According to LAK on r2SCAN geometries, an O atom (neighbours Ga at 1.88 Å (which has 3 O), Zn at 2.07 Å (4 O), In at 2.34 Å (6 O), In at 2.39 Å (5 O); 2.88 Å from the defect) at an O vacancy holding one H (charge +1; as H on metal; the missing O was bonded to 1 In and 2 Ga; nearest metals Ga at 1.8 Å, Ga at 2.0 Å, In at 2.5 Å, In at 3.2 Å and Zn at 3.2 Å) in amorphous InGaZnO₄ cooled from the melt at 270 K/ps (remark: such values missed their lab check; a learned potential made the glass; includes a lasting rearrangement of the glass) has a quadrupole coupling C_Q of ¹⁷O of -3.36 MHz and a field-gradient asymmetry η of 0.32.